Calculated properties

## monoclinic-phase HfO2(-111) without adsorbates, one impact of a neutral 25 eV Ar atom, incident along the normal, aimed at a point 0.1 Å from the highest atom, which is O, on a line that passes 0.10 Å from O at the top and 1.82 Å from Hf 0.9 Å below the top, slab at 0 K, depths below the host's highest atom, negative above it
r²SCAN molecular dynamics results
remark: one trajectory, not a mean
distance from the projectile to its nearest atom (at 1.2 fs): 3.32 Å
distance from the projectile to its nearest atom (at 7.1 fs): 2.67 Å
distance from the projectile to its nearest atom (at 13.1 fs): 2.05 Å
distance from the projectile to its nearest atom (at 19.7 fs): 1.60 Å
distance from the projectile to its nearest atom (at 21.3 fs): 1.58 Å
distance from the projectile to its nearest atom (at 35.2 fs): 2.20 Å

## gas-phase dissociation CH3CF=CH2 → CH2=CF + CH3, parent molecule: 2-fluoropropene
r²SCAN-D4//ωB97X-D3(BJ) results
remark: not checked against measurements
bond dissociation energy at 0 K: 4.18 eV

## amorphous InGaZnO_x (In/Ga/Zn molar ratio 4/1/1), O atom (bonded to 2 Ga and 1 Zn; to 1 In, 2 Ga and 1 Zn without the defect; 3.74 Å from the defect) at an O vacancy (charge +2; the missing O was bonded to 2 In and 1 Ga; nearest metals In at 2.1 Å, In at 2.2 Å, Ga at 2.2 Å, In at 3.2 Å and In at 3.9 Å)
r²SCAN results
remark: such values missed their lab check; a learned potential made the glass
quadrupole coupling C_Q of ¹⁷O: 4.66 MHz
field-gradient asymmetry η: 0.16

## MgO, carbon substituting for magnesium (CMg), charge -2, 2 unpaired electrons, C relaxed off the site, like an interstitial beside a vacancy, no free-carrier scattering, 1e20 defects/cm³
HSE06 (partly with r²SCAN force constants) + T-matrix and Boltzmann transport results
remark: the same calculation in r2SCAN missed its lab check on dopants that give free carriers; leaves out scattering by the defect's spin or reorientation
mean phonon-defect scattering rate from the mass change alone (2 THz): 0.023 ns⁻¹
mean phonon-defect scattering rate from the mass change alone (3 THz): 0.12 ns⁻¹
mean phonon-defect scattering rate from the mass change alone (4 THz): 0.37 ns⁻¹
mean phonon-defect scattering rate from the mass change alone (6 THz): 2.0 ns⁻¹
mean phonon-defect scattering rate from the mass change alone (8 THz): 8.5 ns⁻¹
mean phonon-defect scattering rate from the mass change alone (12 THz): 14 ns⁻¹

## a free-standing (-101) film of 12 cation layers cut from monoclinic (P21/c) Hf0.5Zr0.5O2, Hf and Zr in alternate planes, bare
r²SCAN+rVV10 results
remark: not checked against measurements
surface stress along the cell's 5.21 Å edge (positive if tensile): -2.37 N/m
surface stress perpendicular to the cell's 5.21 Å edge (positive if tensile): 4.92 N/m
magnitude of the shear surface stress along the cell's 5.21 Å edge: 0.02 N/m

## the gas-phase ion-pair formation e⁻ + EtOH → CH2CH2OH⁺ (rearranged) + H⁻ + e⁻, parent molecule: ethanol
CCSD(T)//ωB97X-D3(BJ) results
remark: not checked against measurements
thermochemical threshold energy at 0 K: 10.02 eV

## (Zn, Mo)-codoped w-AlN with Zn on 6.25% and Mo on 2.08% of cation sites, stress-free, one quasi-random Al44Zn3MoN48 cell, single domain
HSE results
remark: the same calculation in r2SCAN+rVV10 missed its lab check
piezoelectric constant d33: 5.8 pm/V
piezoelectric constant d31: -2.3 pm/V
piezoelectric constant d15: -2.6 pm/V
piezoelectric constant d33,f of a clamped film (along c): 4.36 pm/V

## the gas-phase ion-pair formation e⁻ + Sb(vinyl)Cl2 → SbCl2⁻ + C2H3⁺ + e⁻
ωB97M-V//ωB97X-D3(BJ) results
remark: not checked against measurements; a ground state's spin is unsure
thermochemical threshold energy at 0 K: 9.38 eV

## Mo(100) with one Mo atom 4.6 Å below the surface replaced by Mg
RPBE on rescaled rev-vdW-DF2 geometries results
remark: the same calculation in rev-vdW-DF2 missed its lab check on pure metals; run without spin, though it may be magnetic
substitution energy (Mg taken from solid Mg, Mo returned to solid Mo): 1.25 eV

## rutile GeO2, indium substituting for germanium (InGe), charge -1, no free-carrier scattering, 1e20 defects/cm³, averaged over directions
HSE06 (partly with r²SCAN force constants) + T-matrix and Boltzmann transport results
remark: the same calculation in r2SCAN missed its lab check on dopants that give free carriers; the defect's scattering is probably a little low
lattice thermal conductivity at 200 K: 65.8 W/(m K)
lattice thermal conductivity at 400 K: 30.6 W/(m K)
lattice thermal conductivity at 600 K: 20.2 W/(m K)

## rearranged F-bearing amorphous Al2O3 surface at an adsorbed HF coverage of 5.4 nm⁻², removal of one surface atom as AlF3(g), 1.11 nm² cell
r²SCAN+rVV10 results
remark: not checked against measurements; a rebuilt layer, which a real surface needn't reach; an upper bound; one patch of a glass that a learned potential made
removal energy (at the easiest site found, with any ligands taken from the surface): 3.67 eV

## F at the W Σ3 (112) symmetric tilt GB with [1-10] tilt axis (bcc), most stable site, one solute atom per 0.74 nm²
r²SCAN results
shortest F-W distance from the solute: 2.13 Å
Bader charge of the F solute: -0.79 e
Voronoi volume of the F solute: 15.4 Å³